PBE+D3(BJ) predicts that MoSeTe (P-6m2) (+0.5% biaxial strain parallel to (0001)) has a strain energy E_s of 0.527 meV/atom and a mean in-plane stress σ_∥ (positive = tensile) of 0.932 GPa.
MACE-MPA-0 (machine-learned potential) gives rock-salt ZrN (Fm-3m) (+1.5% uniaxial strain along [001]) a strain energy E_s of 3.404 meV/atom and a uniaxial stress (tension positive) of 5.766 GPa.